Within optB86b-vdW on r2SCAN geometries, nickel diffusion via vacancies in Cu in Fm-3m (substitutional on the Cu site, paired with V_Cu) (remark: the same calculation in r2SCAN missed its lab check on differences between solutes) is found to have an E_a for diffusion, equilibrium c_v of 2.20 eV and a Q at fixed vacancy concentration of 1.06 eV.

Within PBEsol on r2SCAN geometries, La migration by the vacancy mechanism in TiAl3 in I4/mmm (on Al's site, paired with a vacancy of Al, rich limits set by the pure elements or spontaneous vacancies, ignoring other compounds) (remark: the same calculation in r2SCAN missed its lab check; diffusion in real samples may be far faster) is found to have a diffusion activation energy at the equilibrium vacancy concentration under Ti-rich conditions of 2.70 eV and a diffusion activation energy at the equilibrium vacancy concentration under Al-rich conditions of 3.24 eV.